P on O's site in MgO (Fm-3m) (charge 0, spin 1/2, about D3d symmetry, nucleus: Mg with 6 O at 2.09 to 2.12 Å, 3.61 Å from the atom with the most spin, mean of 2 alike) was studied in DD-PBE0 on HSE06 geometries, where its quadrupole coupling eQVzz/h of ²⁵Mg equals 0.51 MHz and its net spin on the atom (in its Voronoi cell) equals -0.002 electrons.
Mg on In's site next to a vacancy of O in bixbyite In2O3 (Ia-3) (charge +2, spin 1/2, on the In site with 6 O at a mean 2.19 Å, about C1 symmetry, nucleus: Mg with 5 O at 1.99 to 2.10 Å, part of the defect, 2.03 Å from the atom with the most spin) was studied in PBEsol on HSE06 geometries, where its quadrupole coupling eQVzz/h of ²⁵Mg equals 11.7 MHz and its net spin on the atom (in its Voronoi cell) equals -0.006 electrons.